Simulation summary

Crystal  Space group  System  Theory  Remark  Result
CaAuBi2  P4/nmm  neutral O interstitial, 32-atom cell  BEEF-vdW  -  mean density of states in a window of roughly ±0.4 eV centred on EF 0.496 states/eV per atom
Tc2NaKCl12  R-3m  -  PET-MAD-S 1.6 (machine-learned potential)  -  elastic stiffness constant C44 0.75 GPa; highest zone-center phonon frequency of the computed cell 376.0 cm⁻¹; νH 0.419; longitudinal acoustic velocity (polycrystalline average) 2.445 km/s; transverse elastic wave velocity in the polycrystal 0.913 km/s; Debye temperature derived from elastic moduli 104.5 K
HfSeH2  R-3m  -  rVV10  without LO-TO splitting  highest Γ-point phonon frequency 1292 cm⁻¹
MgScGa  P63/mmc  -  HSE06  doubtful: it includes the strain energy of another functional's geometry  formation energy per atom -0.48 eV/atom
Ca2NbN3  C2/c  -  PET-OMat-S (machine-learned potential)  -  bulk modulus B0 117 GPa
ordered Hf0.6Zr0.4Se2  C2/m  ultrathin sheet, 1 layer  r²SCAN+D3(BJ)  -  calculated Eg (direct) 0.887 eV
Zr8C4O  P-4m2  -  r²SCAN  -  mean density of states in a window of roughly ±0.4 eV centred on EF 0.475 states/eV per atom
In2Cu2NiRhZr2  P-4m2  -  r²SCAN  -  lattice parameter a 4.511 Å; unit cell dimension c 6.406 Å